| Compound | Space group | Functional | Calculated band gap [eV] | measured |
|---|---|---|---|---|
| berndtite (SnS2) | P-3m1 | hybrid DFT (HSE06) | 2.06 | band gap 2.1 eV (n-type) |
| AlGa3P4 | I-42m | DD-r2SCANH with spin-orbit coupling | 2.40 | - |